- the reaction CH2CHO* + O* → CHCHO* + OH* on W(110): r2SCAN+rVV10//rev-vdW-DF2 (remark: the same calculation in rev-vdW-DF2 missed its lab check) activation energy relative to the separately adsorbed reactants 1.42 eV
- bixbyite indium oxide, nitrogen in an interstitial position (N(i)), charge 0, spin 1/2, about C1 symmetry, nucleus: In with 5 O at 2.11 to 2.21 Å and 1 N at 2.40 Å, 2.4 Å from the atom with the most spin: DD-PBE0 on HSE06 geometries (remark: the sign means little, as η is near 1) C_Q(¹¹⁵In) 99.0 MHz
- decomposition of surface-bound cyclo[CH(SiH2)CHCHCHCH] to surface cyclopentadienyl and surface SiH2 on TaSi2(10-12) terminated by Si: harmonic transition-state theory on r2SCAN+rVV10//rev-vdW-DF2 (remark: the same calculation in rev-vdW-DF2 missed its lab check on barriers) log10 k_fwd (s⁻¹) at 200 °C 2.5, log10 k_fwd (s⁻¹) at 300 °C 4.6, log10 k_fwd (s⁻¹) at 400 °C 6.0, base-10 logarithm of the per-site reverse rate constant in s⁻¹ at 300 °C and unit coverages 6.2
- the reaction acac* + O* → CH3C(O)CC(CH3)O* + OH* on Ir(111), acac: acetylacetonate: r2SCAN+rVV10//rev-vdW-DF2 (remark: the same calculation in rev-vdW-DF2 missed its lab check) activation energy relative to the separately adsorbed reactants 0.88 eV